DFT results

GGA-PBE predicts that the (100) surface of Mg3Zn2O5 [C2/m] (17.5 Å film) has an ionization energy of 4.26 eV. GGA-PBE gives C on the N site (CN) in Ge3N4 [I-43d] (1 in 16) a total spin moment per cell of 1 μB and a largest local magnetic moment (spin contribution) of 0.425 μB. HSE06@PBE gives the Ge2N2O(010) surface [Cmc2_1] (5.8 Å film) a computed direct gap Eg,dir of 2.858 eV. MACE-MPA-0+D3(BJ) (machine-learned potential) predicts that a nanosheet of BiSbSeTe2 [P2_1/m] (2 layers) has a cleavage energy Ecl of 0.45 J/m². GGA-PBEsol gives a (111) surface slab of Au (about 12 Å thick, with Pd for the outermost Au) a N(E) within ~0.2 eV of EF of 0.577 states/eV per atom. r²SCAN gives ordered AlSb0.5As0.5 [P-4m2] a compression modulus of 65 GPa. optB88-vdW predicts that the Al4Co(001) surface [I4/m] (7.5 Å film) (remark: doubtful) has a N(E) within ~0.2 eV of EF of 0.467 states/eV per atom. rev-vdW-DF2 gives S substituting for N (site 4 of 4) in SbBN2 [P3m1] (1 in 16) an a-axis length of 2.923 Å, a ⟨d⟩ from the doped site to its 3 NNs of 1.989 Å and a volume change per atom of 0.085 %. DFT-LDA predicts that SiGe7 [R3] has a heat of formation of 0.14 eV per atom. PET-OMAD-S (machine-learned potential) predicts that GePbSi2C3Sn [Cm] has a volume of 15.8 A^3/atom. GGA-PBEsol predicts that the (001) surface of NiAu [C2/m] (12.9 Å film) has a specific surface energy of 1.58 J/m². GGA-PBEsol gives Fe on the Co site (FeCo) in Co2Ta [Fd-3m] (1 in 16) a substitution energy of 0.00 eV. r²SCAN gives the MoGeO4(010) surface [Cmmm] (13.4 Å film) (remark: not the ground state) a total magnetic moment per atom of 0.25 μB/atom. DFT-LDA gives the L21 AlRu2Nb(110) surface (8.6 Å film) a mean NN distance of 2.564 Å, a separation of the film's two opposite outermost atomic planes of 6.677 Å and a minimum atomic pair distance r_min of 2.504 Å. GGA-PBE predicts that O substituting for N (3-fold site) in MgSiN2 [R3m] (1 in 14) has a total spin moment per cell of 1 μB and a largest local magnetic moment (spin contribution) of 0.192 μB. HSE06@PBE gives a nanosheet of ordered MoS1.5Se0.5 [P2/m] (1 layer) a computed direct gap Eg,dir of 2.229 eV.